Simulation summary

With r2SCAN+rVV10, we obtain for rhombohedral ScBiTe3 (R3m, No. 160) a ρ_calc of 6.55 g/cc, an energy relative to the most stable decomposition products of 23 meV/atom and an energy of cohesion of 3.69 eV per atom. With r2SCAN, we obtain for tetragonal Mo11Ta5 (P4/mmm, No. 123) a ρ_calc of 12.50 g/cc, an energy relative to the most stable decomposition products of 1 meV/atom, an energy of cohesion of 6.53 eV per atom and a density of states at the Fermi energy of 0.42 per eV per atom.